| formula | symmetry | system | functional | remark | result |
|---|---|---|---|---|---|
| SnHgCaSe3 | P-6 | - | LDA | doubtful: the gap is so narrow that the bands may be inverted | directionally averaged hole effective mass (harmonic mean) 0.699 m_e |
| Sn2SSe3 | P-3m1 | biaxially strained by -1% in the (0001) plane | r²SCAN+D3(BJ) | - | directionally averaged hole effective mass (harmonic mean) 0.536 m_e; elastic strain energy 2.307 meV atom⁻¹; ⟨σ∥⟩ (tension positive) -1.441 GPa |
| Al3Ga2In3P8 | Cm | +1.5% (001) biaxial strain, out-of-plane dimension fixed | GGA-PBEsol | - | directionally averaged hole effective mass (harmonic mean) 0.227 m_e; elastic strain energy 5.464 meV atom⁻¹; ⟨σ∥⟩ (tension positive) 2.631 GPa |
| InB2N3 | Fmm2 | - | r²SCAN+rVV10 | - | directionally averaged hole effective mass (harmonic mean) 1.074 m_e |
| Sn2NiPtTi2 | R3m | - | GGA-PBE | - | directionally averaged hole effective mass (harmonic mean) 0.916 m_e |
| WMoO6 | P4/n | - | GGA-PBE | doubtful | directionally averaged hole effective mass (harmonic mean) 3.154 m_e |
| HfZrS4 | - | sheet | WC | - | directionally averaged hole effective mass (harmonic mean) 0.249 m_e |
| WMo3S8 | Pmm2 | +1.6% (010) biaxial strain, out-of-plane dimension fixed | rev-vdW-DF2 | - | directionally averaged hole effective mass (harmonic mean) 0.642 m_e |